1. Ta2CrC3 [Immm]: DFT (PBEsol) lattice constant a 3.097 Å, lattice constant b 4.371 Å, lattice constant c 9.159 Å, density 12.05 g/cm³, mean distance to the nearest neighbour 2.148 Å, shortest distance from Ta to its first shell of neighbours 2.159 Å
2. RhCo4Ni [P3m1], +2.25% uniaxial strain along [1-100]: DFT (PBEsol) lattice constant a 2.555 Å, lattice constant c 12.07 Å, density 9.822 g/cm³, mean distance to the nearest neighbour 2.444 Å, shortest distance from Rh to its first shell of neighbours 2.498 Å, longest distance from Rh to its first shell of neighbours 2.593 Å
3. Ag1 As1 Br1 Ni1 [R3m, rhombohedral], under 4.5 GPa: DFT (PBE) lattice constant a 3.458 Å, lattice constant c 21.90 Å, density 7.060 g/cm³, mean distance to the nearest neighbour 2.475 Å
4. C1 N3 Ti8 [C222, orthorhombic]: r2SCAN meta-GGA lattice constant a 5.884 Å, lattice constant b 8.889 Å, lattice constant c 5.878 Å, density 4.720 g/cm³, mean distance to the nearest neighbour 2.065 Å, shortest distance from C to its first shell of neighbours 2.077 Å
5. Mo1 N2 W1 [Pmm2, orthorhombic], (100) biaxial strain, ε = -1%: DFT (PBE) lattice constant a 2.888 Å, lattice constant b 2.848 Å, lattice constant c 4.931 Å, density 12.60 g/cm³, mean distance to the nearest neighbour 2.166 Å, shortest distance from N to its first shell of neighbours 2.145 Å
6. As1 In2 Sb1 [P-4m2, tetragonal], uniaxial strain ∥ [001]: -1.5%: DFT (PBE) lattice constant a 4.566 Å, lattice constant c 12.60 Å, density 5.391 g/cm³, mean distance to the nearest neighbour 2.759 Å, shortest distance from Sb to its first shell of neighbours 2.837 Å, longest distance from Sb to its first shell of neighbours 2.839 Å
7. MgCu2SnTe4 [I-4], -1.5% uniaxial strain along [001]: DFT (PBEsol) lattice constant a 6.198 Å, lattice constant c 12.14 Å, density 5.561 g/cm³, mean distance to the nearest neighbour 2.605 Å, shortest distance from Sn to its first shell of neighbours 2.808 Å, longest distance from Sn to its first shell of neighbours 2.808 Å
8. Al [Im-3m], at 2 GPa: DFT (PBE) lattice constant a 3.206 Å, density 2.720 g/cm³, mean distance to the nearest neighbour 2.776 Å, mean distance from the Al site to its 8 nearest neighbours 2.776 Å; vs experiment: Al (Fm-3m) at ambient pressure: density = 2.699 g/cm³ (nominal density)